Compound & Symmetry & Functional & Result \\
\hline
monoclinic Hf$_{4}$NiS$_{8}$ & C2/m & r2SCAN & mean Bader charge (Ni) 0.62 e; mean Bader charge (Hf) 2.15 e; mean Bader charge (S) -1.15 e \\
tetragonal Cs$_{4}$Np$_{3}$O$_{12}$Tl & I4/mmm & r2SCAN+U & volume 18 Å³ per atom \\
AgTa2F12 & P-1 & r2SCAN+rVV10 & elastic constant (C45) -2.1 GPa; elastic constant (C46) -0.9 GPa; elastic constant (C56) -3.0 GPa \\
monoclinic CaCl$_{12}$Mn$_{5}$ & C2/m & r2SCAN+U+rVV10 & mean electron mass 2.00 electron masses \\
triclinic C$_{30}$H$_{24}$Mo$_{4}$N$_{6}$Ni$_{2}$O$_{14}$ & P$\bar{1}$ & r2SCAN+rVV10 & hole mass (at 4° from c) 4.3 m_e; hole mass (at 4° from a) 11 m_e \\
triclinic C$_{26}$H$_{36}$NiO$_{4}$P$_{2}$ & P$\bar{1}$ & r2SCAN+rVV10 shifted to the HSE06 gap & refractive index at 589 nm (at 37° from b) 1.62; refractive index at 589 nm (at 4° from c) 1.82; refractive index at 589 nm (at 19° from a) 1.87 \\
orthorhombic CoGa$_{5}$Ir$_{6}$ & Immm & r2SCAN & nearest neighbours (Ir–Ga) 2.56 Å; nearest neighbours (Co–Ir) 2.62 Å \\
rhombohedral Ag$_{2}$Zn$_{15}$Zr$_{2}$ & R$\bar{3}$m & r2SCAN & reflectance (450 nm) 53 %; reflectance (550 nm) 49 %; reflectance (633 nm) 51 %; reflectance (650 nm) 53 % \\